trigonal Mg2SrSb2 [P-3m1] was studied in DFT-r2SCAN (remark: another defect is cheaper), where its minimum site-exchange energy of two unlike atoms equals 2.44 eV. hexagonal AgMgLa [P-62m] was studied in DFT-r2SCAN, where its minimum site-exchange energy of two unlike atoms equals 0.66 eV. Within DFT-r2SCAN, orthorhombic PtY4S2 [Cmcm] (elements: metals) (remark: another defect is cheaper) is found to have a minimum site-exchange energy of two unlike atoms of 5.87 eV. orthorhombic Gd2SrO4 [Pnma] was studied in DFT-r2SCAN, where its minimum site-exchange energy of two unlike atoms equals 1.03 eV.